crystal  symmetry  case  functional  remark  result
MoNbTa2W6  Amm2  -  DFT (r2SCAN)  -  electronic density of states near the Fermi level (within about 0.2 eV) 0.420 states/eV per atom
Al4CoIr5  P4/mmm  -  DFT (LDA)  -  net magnetization 0.3 μ_B/atom
AgAuS8V4  Cm  -  DFT (PBEsol)  -  volume 19 Å³ per atom
AmCl2  P21/c  -  BLYP+U  -  largest local spin magnetic moment μ_spin 6.500 μ_B
Pt2S2Se4Sn  P3m1  uniaxial strain ε = +1.5% along [0001]  r2SCAN+D3(BJ)  -  unit cell dimension a 3.694 Å; cell length c 16.82 Å; density 7.427 g/cc; mean nearest-neighbour (NN) spacing 2.525 Å; distance from sulfur to the closest atom in its first coordination shell 2.432 Å; longest S–neighbour distance in the first coordination sphere 2.589 Å
Al4Co5Mo2Ni  I4/mmm  -  PET-OMat-S (machine-learned potential)  without LO-TO splitting  highest optical phonon frequency at Γ 397 cm^-1
WMo6  C2/m  +1.6% biaxial strain in the (001) plane  DFT (PBEsol)  -  computed electronic band gap 0.0 eV
ordered Si0.375Ge0.625  R3m  -  GFN1-xTB (tight binding)  -  volume 23 Å³ per atom
Fe6Ge4NbSi2  P6/mmm  -  DFT (r2SCAN)  -  net magnetization 0.0 μ_B/atom
CdTi2  P63/mmc  -  HSE03  -  bulk modulus B_0 102 GPa
K2BaIrO4  I-4m2  +2% biaxial strain in the (001) plane, other dimensions held  AK13  -  net magnetization 0.0 μ_B/atom
LuPdAl  Pnma  -  DFT (r2SCAN)  -  volume 19 Å³ per atom
C32H30O8S2  P-1  at 1 GPa  HSE06+D3(BJ)  -  computed electronic band gap 1.2 eV
sphalerite (SZn)  -  -  DFT (PBEsol)  -  relative energy vs. the P3m1 polymorph -1.05 meV atom⁻¹
BiErZr  P4/nmm  -  LDA (VWN)  -  spin polarisation near the Fermi level -88.82 %; largest local spin magnetic moment μ_spin 2.344 μ_B
CoFe6Mn3Ni6  I4mm  -  DFT (r2SCAN)  doubtful  volume 12 Å³ per atom
SSb3ScSe4Te  Pm  pressure: 3 GPa  HSE06+D3  -  volume 25 Å³ per atom
ordered AlP0.625As0.375  Amm2  ordering with Amm2 symmetry, 38% of pairs unlike  WC  -  computed electronic band gap 1.3 eV
CoCu4Ni3  Cmm2  -  DFT (r2SCAN)  -  formation energy from the elements 0.1 eV per atom
CoPt2Ni9  P-3m1  +0.5% biaxial strain in the (0001) plane  EAM (force field)  -  volume 11 Å³ per atom
Ti3Re8Al  P3m1  -3% biaxial strain in the (0001) plane  DFT (r2SCAN)  -  unit cell dimension a 4.993 Å; cell length c 8.629 Å; density 14.80 g/cc; mean nearest-neighbour (NN) spacing 2.622 Å; distance from aluminum to the closest atom in its first coordination shell 2.930 Å; longest Al–neighbour distance in the first coordination sphere 3.138 Å
CSe2  P42/mnm  pressure: 4 GPa  SOGGA11-X  -  computed direct band gap 3.999 eV
Ni3RhRu4  P2/m  -  MACE-MPA-0 (machine-learned potential)  -  bulk modulus B_0 255 GPa
C2FeSc  Amm2  (001)-plane biaxial strain: +1.6%  DFT (r2SCAN)  doubtful  volume 11 Å³ per atom